| Compound | Space group | Functional | Remark | Energy relative to the R-3 structure [meV/atom] |
|---|---|---|---|---|
| C | Ia-3 | GGA-PBE | doubtful: it includes the strain energy of another functional's geometry | -122.7 |
| paraelectric LiNbO3 | R-3c | vdW-DF-cx | - | 11.61 |
| Si | - | r²SCAN | - | -198.3 |